{"formula": "dried a-SiO2 with strained, exposed Si sites and 1.4 free OH/nm²", "case": "reaction HfCl4 → HfCl3* + Cl* at a full inhibitor layer of (dimethylamino)trimethylsilane (bound by SiMe3(NMe2) → SiC3H9* + C2H6N*; 0.7 per nm²), slab cell with a surface area of 1.45 nm²", "xc": "r²SCAN+rVV10", "remark": "one patch of a glass that a learned potential made; the slab has a lower form", "Bader charge of the reacting Si atom at the transition state [e]": 3.24, "Bader charge of the reacting O atom at the transition state [e]": -1.55, "Bader charge of the reacting Hf atom at the transition state [e]": 2.52, "Bader charge of the reacting Cl atom at the transition state [e]": -0.70}